{"formula": "Mg2Ga", "sg": "P-62c", "case": "r2SCAN structure", "xc": "LAK + Boltzmann transport with a constant relaxation time", "remark": "the same calculation in r2SCAN missed its lab check on Hall coefficients for a constant mean free path", "ordinary weak-field Hall coefficient at 295 K (negative if electron-like) (field along a) [×10⁻¹⁰ m³/C]": 1.83, "ordinary weak-field Hall coefficient at 295 K (negative if electron-like) (field along c) [×10⁻¹⁰ m³/C]": 4.65, "ordinary weak-field Hall coefficient at 295 K (negative if electron-like) (averaged over directions) [×10⁻¹⁰ m³/C]": 2.77}
{"formula": "O interstitial in an electrode/dielectric/electrode stack of (001)-oriented monoclinic HfO2 between TiN(111)", "case": "1.3 Å from the outermost electrode layer at interface 2, areal density 6.3×10¹³ cm⁻²", "xc": "LAK", "remark": "one site in one model; only its sign was checked against measurements", "shift of the electron barrier (positive if the effective work function rises) [eV]": -0.02}